DFT results

Q: What does r2SCAN+rVV10 give for a short-circuited Pt(111)/wurtzite Al₀.₆₇Sc₀.₃₃N(0001)/Pt(111) capacitor (8 cation planes thick, ordered alloy with zigzag chains of the rarer cation, fcc Pt strained to fit the film, abrupt single-domain model, polarized from bottom to top, with one N vacancy in the layer of cation plane 5 from the bottom, one per 55 Å², neutral cell) (remark: not checked against measurements)?
A: The vacancy formation energy (relative to N2 at 0 K, uncorrected) is 4.02 eV, the number of electrons that the defect gives the bottom electrode's own atoms (Bader) is 0.15 and the number of electrons that the defect gives the top electrode's own atoms (Bader) is 0.21.